First-principles data

We ran mBEEF on orthorhombic K2 Rb2 S1 Se1 (#31) and found that its mean electron mass is 0.34 electron masses.

We ran r²SCAN on RbTlSe (R3m) and found that its mean electron mass is 0.49 electron masses.

When triclinic Ag4 La1 Te8 Y3 (#1) is calculated with r²SCAN, the mean electron mass is 0.66 electron masses.

When monoclinic Ca6 Se1 Te5 (#12) is calculated with r²SCAN+D3(BJ)-ATM (remark: doubtful), the mean electron mass is 0.37 electron masses.

When monoclinic Ag4 Cd2 S1 Se7 Si2 (#6) is calculated with MS-PBEl, the mean electron mass is 0.13 electron masses.

We ran r²SCAN on RbCd4P2As (R-3m) (remark: doubtful: the gap is so narrow that the bands may be inverted) and found that its mean electron mass is 0.04 electron masses.

When monoclinic Ag3 Ga2 In1 S6 (#12) is calculated with TASK (remark: doubtful), the mean electron mass is 0.36 electron masses.

We ran r²SCAN+D3(BJ) on Sr2YAgSe4 (P2/m) and found that its mean electron mass is 0.46 electron masses.

When orthorhombic B4 Cl1 F3 Se4 (#38) is calculated with rVV10, the mean electron mass is 0.70 electron masses.

When cubic As1 Ni1 Sc1 (#216) is calculated with GGA-PBEsol (remark: doubtful), the mean electron mass is 1.03 electron masses.

When tetragonal Cd2 Hg2 S5 Zn1 (#119) is calculated with GGA-PBEsol, the mean electron mass is 0.06 electron masses.

When tetragonal Ca2 Ga1 Nb1 O6 (#87) is calculated with r²SCAN (remark: doubtful), the mean electron mass is 2.21 electron masses.